Calculated properties

| formula | space group | case | theory | film RI at 193 nm | extinction coefficient k of the film at 193 nm |
|---|---|---|---|---|---|
| VNiSi | Pnma | gap: HSE06, wavelength: 193, period: 100, width: 30, height: 150 | r2SCAN, with independent particles | 1.89 | 1.92 |